| crystal | space group | case | functional | result |
|---|---|---|---|---|
| gamma TiAl | - | at 1.5 GPa | CHGNet 0.3.0 (machine-learned potential) | volume 16.1 A^3/atom |
| TlGaPAs | Pmm2 | +2% uniaxial strain along [001], other dimensions held | PBEsol | min. optical phonon freq. at Γ (imag. as negative) 49.44 cm-1 |
| PbSnZr2O6 | R3m | - | SevenNet-0 (machine-learned potential) | formation energy per atom -2.47 eV per atom |
| VCoSi | F-43m | +2% biaxial strain in the (001) plane | r2SCAN | total energy per atom referenced to zero strain 12.15 meV atom⁻¹; mean biaxial stress (tension positive) 7.314 GPa |